First-principles data

| crystal | symmetry | method | remark | result |
|---|---|---|---|---|
| Fm-3m GeTe(100) on F-43m SiC(110) | - | r²SCAN+rVV10 | - | work of separation 1.66 J m-2; shortest distance across the interface 2.08 Å; interfacial dipole -0.269 eV |
| MnPS3 (001) on a MgSiN2 (120) substrate | - | r²SCAN+rVV10 | - | work of separation 0.788 J m-2; shortest distance across the interface 1.62 Å; interfacial dipole 0.695 eV |
| Ni(001) on NaF(001) (rock salt structure) | - | r²SCAN+rVV10 | - | interfacial spacing d 2.32 Å |
| YH2 (111) on a CeO2 (111) substrate | - | r²SCAN+rVV10 | - | shortest distance across the interface 2.13 Å; interfacial dipole -1.68 eV |
| CuGaSe2 (110) on a rhombohedral LaAlO3 (11-20) substrate, lattice match 2 | - | r²SCAN+rVV10 | - | work of separation 1.22 J m-2; shortest distance across the interface 1.89 Å; interfacial dipole 1.37 eV |
| Co2MnGe (110) on a Rb2Se (110) substrate | - | r²SCAN+rVV10 | this method failed a lab check: work of separation | work of separation 0.901 J m-2 |
| Ni6Fe5Ge | Immm | r2SCAN meta-GGA | - | shear elastic modulus 79 GPa; elastic modulus 208 GPa |
| Pt (110) on a LaPb3 (110) substrate, lattice match 2 | - | r²SCAN+rVV10 | - | work of separation 3.26 J m-2; shortest distance across the interface 2.69 Å; work function difference (Pt minus LaPb3) 1.52 eV |
| NbPd3 (112) on a FeNi3 (110) substrate, lattice match 2 | - | r²SCAN+rVV10 | - | work of separation 4.24 J m-2; shortest distance across the interface 2.44 Å; work function difference (NbPd3 minus FeNi3) 0.523 eV |
| monolayer MoS2 on PtTe2 | - | r²SCAN+rVV10 | - | work of adhesion W_adh for rigid separation 0.286 J m-2; height of the monolayer above the substrate surface 3.45 Å; contact work function 4.39 eV; ΔE_vac on adding the sheet 0.190 eV |
| Cu (100) on a Ba2MgWO6 (100) substrate | - | r²SCAN+rVV10 | - | shortest distance across the interface 2.08 Å; interfacial dipole 0.963 eV |
| CuAu3 (111)/ZrCl2 (0001) Schottky contact | - | r²SCAN+rVV10 with HSE06 band edges | this method failed a lab check: a barrier's change between two metals on one substrate | n-type SBH 1.14 eV; p-type SBH 0.228 eV |
| Bi (0001) in contact with ZrO2 (110) (polar orthorhombic hafnia type) | - | r²SCAN+rVV10 | - | interfacial spacing d 2.35 Å |
| MgGeO3 (110)/tetragonal ZrO2 (001) heterojunction | - | r²SCAN+rVV10 with HSE06 band edges | - | band offset VBM(MgGeO3) − VBM(ZrO2) 0.778 eV; band offset CBM(MgGeO3) − CBM(ZrO2) -0.329 eV |
| CuGaO2 (01-12)/Xe (100) heterojunction | - | r²SCAN+rVV10 with HSE06 band edges | - | band offset VBM(CuGaO2) − VBM(Xe) 2.62 eV; band offset CBM(CuGaO2) − CBM(Xe) -1.91 eV |
| Zr/BP (001) Schottky contact | - | r²SCAN with HSE06 band edges | this method failed a lab check: a barrier's change between two contacts on one III–V crystal; this method failed a lab check: a barrier's change between two nitrides or other such compounds on Si or Ge | n-type SBH 0.843 eV; p-type SBH 1.10 eV |